bare TiN(100), reaction [C4H10N]* + MoCl5 → Cl* + [C4H10N]MoCl4 at a full inhibitor layer of butylamine (bound by BuNH2 → C4H10N* + ½ H2; 5.6 per nm²), 1.78 nm² cell
functional: rev-vdW-DF2//r²SCAN+rVV10
remark: not checked against measurements; the separated products may be too high
reaction energy (from the separated reactants to the separated products): -1.09 eV

AlClI$_{2}$(ads) → AlClI(ads) + I(ads) on IrAl(110) with mixed Al/Ir termination
functional: rev-vdW-DF2
remark: this method puts whole depositions too far uphill
reaction energy (each species adsorbed separately): -0.03 eV

a-WO$_{3}$ with 4.1 OH/nm² (W native oxide model), reaction O-H* + Ru(tmm)(CO)3 → O-Ru(CO)3(tmm·H)* (Ru(tmm)(CO)3 = tricarbonyl(trimethylenemethane)ruthenium), cell footprint 1.46 nm²
functional: rev-vdW-DF2//r²SCAN+rVV10
remark: not checked against measurements; one patch of a glass that a learned potential made
reaction energy (from the separated reactants to the adsorbed products): -0.87 eV

amorphous SiO2 with 4.1 OH per nm², reaction O-H* + Ge2H6 → O-GeH2(GeH3)* + H2, 1.45 nm² cell
functional: HSE06-D3(BJ)//r²SCAN+rVV10
remark: not checked against measurements; one patch of a glass that a learned potential made; the slab has a lower form
reaction energy (from the separated reactants to the adsorbed products): -0.45 eV
reaction energy (from the separated reactants to the separated products): -0.41 eV
desorption energy of the gaseous product: 0.04 eV